rhombohedral HfZrO4 [R-3m], at 6 gigapascals by SCAN => effective mass of electrons 0.90 m0